DFT results

Formula, Symmetry, Functional, Shear modulus of elasticity [GPa], Modulus of elasticity [GPa]
VMo, Fd-3m, DFT-r2SCAN, 64, 177